First-principles data

We ran r2SCAN+rVV10 on N2O adsorbed on hydroxylated hexagonal La2O3(0001), with 10.0 OH per nm² (coverage 0.83 per nm², intact) (remark: one of several forms of this termination; the surface is metastable, as it has a lower form) and found that its net Bader charge of the adsorbate is -0.03 e and its adsorption-induced change in vacuum level, ΔE<sub>vac</sub> is -0.02 eV.

We ran RPBE//rev-vdW-DF2 on the reaction MoO2F2* + Si(CH3)3* → MoO2F* + SiF(CH3)3* on Mo(110) (remark: this method puts whole depositions too far uphill) and found that its reaction energy with each species adsorbed separately is -0.21 eV.

When an antipolar o-Hf<sub>0.5</sub>Zr<sub>0.5</sub>O<sub>2</sub> (001) film (Pbca, freestanding, 5 cation layers thick) (indices defined for lattice constants 10.0, 5.2, 5.1 Å, hafnium and zirconium occupying alternate planes, nothing adsorbed) is calculated with LDA on r2SCAN+rVV10 geometries (remark: not checked against measurements), the E<sub>surf</sub> (mean of both faces) is 2.02 J/m^2, the E<sub>rel</sub> (reference: bulk monoclinic P21/c) is 689.8 meV per cation, the energy of the parent bulk crystal relative to the bulk monoclinic (P21/c) phase is 27.2 meV per cation and the vacuum-level difference ΔE<sub>vac</sub> between the two sides (absolute value) is 0.00 eV.

We ran HSE06 on a sodium dopant on a hafnium site in monoclinic HfO<sub>2</sub> (charge -2, spin 1/2, about C1 symmetry, nucleus: Hf with 7 O at 2.04 to 2.26 Å, 4.01 Å from the atom with the most spin) (remark: this charge is never the stable one) and found that its Voronoi spin population of the atom is 0.007 electrons, its p-orbital spin population in the atom's PAW sphere is 0.001 electrons and its d-orbital spin population in the atom's PAW sphere is 0.004 electrons.

We ran LAK on r2SCAN geometries on an O atom (bonded to 1 Ga and 2 Zn; 3.77 Å from the defect) at interstitial H (charge +1; as a hydroxyl; nearest metals Ga at 2.5 Å, Zn at 2.6 Å, Zn at 2.6 Å, Ga at 2.7 Å and In at 2.7 Å) in amorphous In-Ga-Zn oxide (In:Ga:Zn = 1:1:2) (remark: such values missed their lab check; a learned potential made the glass) and found that its oxygen-17 quadrupolar coupling C_Q is 4.54 MHz.

When a phosphorus dopant on a nitrogen site in AlN (ground-state structure at each charge state q) is calculated with r2SCAN (remark: not checked against measurements), the lowest principal value of the defect elastic dipole, q = +1, Fermi energy at the valence-band maximum (expansion positive) is 18.8 eV, the middle eigenvalue of the elastic dipole tensor, charge state +1, E<sub>F</sub> at the valence band maximum (positive for lattice expansion) is 19.2 eV and the highest principal component of the elastic dipole tensor, P<sub>max</sub> (charge state +1, Fermi level at the valence band maximum, positive for expansion of the host) is 19.2 eV.

When the reaction RhCl(CO)(g) + e⁻ → RhCl⁺(g) + CO(g) + 2e⁻ is calculated with CCSD(T)//ωB97X-D3(BJ) (remark: not checked against measurements; a ground state's spin is unsure), the thermochemical reaction threshold ΔE(0 K) is 10.90 eV.

We ran HSE06//r2SCAN+rVV10 on α-quartz SiO2(0001) with 9.7 geminal silanols per nm² (1.44 nm² cell) and found that its valence-band maximum (VBM) of the upper half-slab on the absolute vacuum scale is -9.29 eV and its conduction band minimum of the slab's upper half relative to vacuum is -1.64 eV.